Computed values

| Crystal | Space group | Functional | Result |
|---|---|---|---|
| Ta5Mo2 | C2/m | DFT (r2SCAN) | interband ε_2 at 0.5 eV 106; interband ε_2 at 0.75 eV 54; interband ε_2 at 1 eV 31; interband ε_2 at 1.25 eV 22; interband ε_2 at 1.5 eV 18; interband ε_2 at 2 eV 20 |
| Remeika phase La₃Rh₄Sn₁₃ | - | DFT (r2SCAN) | interband ε_2 at 0.5 eV 102; interband ε_2 at 0.75 eV 47; interband ε_2 at 1 eV 35; interband ε_2 at 1.25 eV 33; interband ε_2 at 1.5 eV 35; interband ε_2 at 2 eV 29 |
| Y₃ZnIn₃Ge₂ | P6̄2m, no. 189 | DFT (r2SCAN) | interband ε_2 at 0.5 eV 25; interband ε_2 at 0.75 eV 32; interband ε_2 at 1 eV 42; interband ε_2 at 1.25 eV 49; interband ε_2 at 1.5 eV 36; interband ε_2 at 2 eV 24 |
| Ba₂PdPt₂ | C2/c, no. 15 | DFT (r2SCAN) | interband ε_2 at 3 eV 11; interband ε_2 at 5 eV 6.4 |
| La₂PdGa₈ | P4/mmm, no. 123 | DFT (r2SCAN) | interband ε_2 at 3 eV 9.5; interband ε_2 at 5 eV 7.8 |
| antifluorite diiridium phosphide | - | DFT (r2SCAN) | interband ε_2 at 0.5 eV 29; interband ε_2 at 0.75 eV 15; interband ε_2 at 1 eV 8.9; interband ε_2 at 1.25 eV 4.7; interband ε_2 at 1.5 eV 3.3; interband ε_2 at 2 eV 4.8 |
| Ni₃GaAl₂ | P4/mmm, no. 123 | DFT (r2SCAN) | interband ε_2 at 3 eV 11; interband ε_2 at 5 eV 7.9 |
| Ti₅Si₂Bi₂ | Cmce, no. 64 | DFT (r2SCAN) | interband ε_2 at 3 eV 14; interband ε_2 at 5 eV 11 |